| Crystal | Case | Functional | Remark | Result |
|---|---|---|---|---|
| bare (100) face of Si with tilted dimers in p(2×2) periodicity | one impact of a neutral 50 eV Ar atom, incident along the normal, aimed at a point 0.1 Å from the middle of the widest gap between the top atoms, on a line that passes 2.00 Å from Si 1.4 Å below the top and 0.10 Å from Si 2.7 Å below the top, slab at 0 K, depths below the host's highest atom, negative above it | r2SCAN molecular dynamics | the slab is thin for this impact; one trajectory, not a mean | depth of the projectile (at 26.6 fs) 1.55 Å; depth of the projectile (at 29.8 fs) 1.74 Å; depth of the projectile (at 177.4 fs) 3.76 Å; depth of the projectile (at 345.4 fs) 2.40 Å; depth of the projectile (at 495.4 fs) 0.57 Å; depth of the projectile (at 609.4 fs) -1.95 Å |
| fluorinated m-HfO2(-111) slab with F coverage of 18.3 nm⁻² | one impact of a neutral 25 eV Ar atom, incident along the normal, aimed at a point 0.1 Å from the middle of the widest gap between the top atoms, on a line that passes 1.73 Å from F 1.0 Å above the top and 1.85 Å from F 0.3 Å above the top, slab at 0 K, depths below the host's highest atom, negative above it | r2SCAN molecular dynamics | one trajectory, not a mean | depth of the projectile (at 39 fs) -1.18 Å; depth of the projectile (at 48.8 fs) -1.67 Å; depth of the projectile (at 59.2 fs) -2.26 Å; depth of the projectile (at 69.4 fs) -2.87 Å; depth of the projectile (at 79.7 fs) -3.49 Å; depth of the projectile (at 90 fs) -4.10 Å |